- LuGaO3 (space group P63cm): r²SCAN+rVV10, at 0 K, by one route spontaneous electric polarisation (Ps) 8.0 μC/cm2
- Zr8C4O3 (space group C2/m): r²SCAN G-modulus 125 GPa, E-modulus 311 GPa